Simulation summary

## Ni₂FeO₃ in Immm
r2SCAN results
density: 6.56 g/cm³
energy above competing phases: 138 meV/atom
cohesive energy: 4.92 eV/atom

## chalcopyrite cadmium germanium phosphide in I4̄2d
r2SCAN results
density: 4.57 g/cm³
energy above competing phases: -18 meV/atom
cohesive energy: 3.10 eV/atom
lab value: density 4.48 g/cm³ (chalcopyrite)